[PBEsol+U] Np4SO3 in Pm-3m: highest spin moment of any atom = 3.397 μB
[DFT (PBEsol)] monoclinic As2In7N2P3 in Cm: enthalpy of formation = -0.05 eV atom⁻¹